Cu₃VO₄ (copper(I) orthovanadate) (I4̄2m, no. 121)
functional: r2SCAN+rVV10
volumetric mass density: 5.59 g/cm^3
energy above the lowest-energy combination of other phases: 63 meV per atom
atomization energy per atom: 4.95 eV/atom

CrNbVO₆ (Cmmm, no. 65)
functional: r2SCAN+U
volumetric mass density: 5.13 g/cm^3
energy above the lowest-energy combination of other phases: 14 meV per atom

FeZrCl6 (P-31c)
functional: r2SCAN+rVV10
volumetric mass density: 3.04 g/cm^3
energy above the lowest-energy combination of other phases: -9 meV per atom
atomization energy per atom: 4.14 eV/atom

LaPt₃ (Pm3̄m, no. 221)
functional: r2SCAN
volumetric mass density: 16.07 g/cm^3
atomization energy per atom: 6.13 eV/atom
density of states at the Fermi energy: 0.58 per eV per atom

Sc₇Ni₆Sb₇ (I4̄m2, no. 119)
functional: PBE
volumetric mass density: 6.36 g/cm^3
energy above the lowest-energy combination of other phases: 13 meV per atom
atomization energy per atom: 4.71 eV/atom
density of states at the Fermi energy: 0.09 per eV per atom

LiBiFe₂O₆ (Fdd2, no. 43)
functional: r2SCAN+U
volumetric mass density: 6.11 g/cm^3

NbNS (Pmmn, no. 59)
functional: r2SCAN+D3
volumetric mass density: 4.48 g/cm^3

ordered Na₂.₅Li₀.₅As (Pmma, no. 51)
functional: PBE
volumetric mass density: 2.37 g/cm^3
atomization energy per atom: 2.08 eV/atom

Co₄F₁₁ (P1, no. 1)
functional: r2SCAN+U
volumetric mass density: 3.92 g/cm^3

TiCoSi (Pnma, no. 62), spin polarisation off
functional: r2SCAN
volumetric mass density: 5.84 g/cm^3
atomization energy per atom: 5.45 eV/atom
density of states at the Fermi energy: 0.78 per eV per atom

CoBO₃ (R3̄c, no. 167)
functional: r2SCAN+U
volumetric mass density: 4.99 g/cm^3

SeO₂Cl₂ (P2₁/c, no. 14)
functional: r2SCAN+D4
volumetric mass density: 2.87 g/cm^3
energy above the lowest-energy combination of other phases: 125 meV per atom